Calculated properties

Sc1 Se2 Y1(11-20) (R3m) (5.7 Å film) was studied in BEEF-vdW, where its vacuum work function equals 3.41 eV.
Within DFT (PBEsol), In2Ga3P4As (Imm2) is found to have a calculated band gap of 0.84 eV.
Within r2SCAN+rVV10, a substitutional zinc impurity at the nickel site in gamma′-trinickel aluminide (1 in 24) is found to have a substitutional energy of 0.04 eV.
A sheet of CuSO4 (P21/m) (2 layers) was studied in r2SCAN+D4 (remark: not the ground state), where its valence band maximum below the vacuum level equals 7.70 eV.
A neutral sulfur vacancy defect (site 1 of 4) in S8 Sn3 Ta1 (P-3m1) (36-atom cell) was studied in r2SCAN+D3(BJ), where its average outward displacement of the defect's nearest neighbors equals 0.400 Å and its maximum change in position of a host atom equals 0.432 Å.
Within r2SCAN meta-GGA, a film with its surfaces parallel to the (10-10) planes of Ga6 Rh1 Sr2 (about 10 Å thick (on the ordered crystal's own axes)) is found to have an electronic density of states near the Fermi level (within about 0.2 eV) of 0.428 states/eV per atom.
La2 O3 Y1 (P-3m1) was studied in SevenNet-0 (machine-learned potential), where its C44 equals 56.42 GPa, its VRH Poisson's ratio equals 0.329, its longitudinal sound velocity v_l (polycrystalline) equals 5.065 km s⁻¹, its transverse elastic wave velocity in the polycrystal equals 2.557 km s⁻¹ and its Debye temperature from elastic constants equals 337.3 K.
Pd9Sn2Bi (P4/mmm) was studied in AM05, where its electronic density of states near the Fermi level (within about 0.4 eV) equals 0.361 states/eV per atom.
Al1 Zn1(110) (P4/mmm) (11.9 Å film) was studied in SOGGA, where its calculated band gap equals 0.00 eV.
Within HSE06 hybrid DFT, a substitutional iodine impurity at the selenium site in Ag1 Rh2 Se4 (I4_1/amd) (1 in 16) is found to have an electronic density of states near the Fermi level (within about 0.4 eV) of 0.367 states/eV per atom.
A substitutional tellurium impurity at the arsenic site (site 3 of 3) in As5 P1 Sc6 (C2/m) (1 in 20) was studied in HISS, where its electronic density of states near the Fermi level (within about 0.4 eV) equals 0.085 states/eV per atom.
Within MACE-MPA-0 (machine-learned potential), Ga substituting for Si in UNi2Si2 (Fmmm) (1 in 12) is found to have a substitutional energy of 0.92 eV.
Within HSE06 hybrid DFT, Ca1 Fe1 Sn3 (I4mm) is found to have a calculated band gap of 0.00 eV.
Within DFT (PBEsol), the (0001) surface of Co3PtNi3 (P63/m) (10.2 Å film) is found to have a specific surface energy of 2.26 J/m².
Mo1 Pt1(101) (P4/mmm) (9.0 Å film) was studied in BEEF-vdW, where its vacuum work function equals 5.18 eV.
A substitutional cesium impurity at the potassium site in Au1 Br6 K2 Mn1 (P-1) (1 in 6) was studied in HSE06 hybrid DFT (remark: doubtful), where its calculated largest gap near E_F equals 1.785 eV.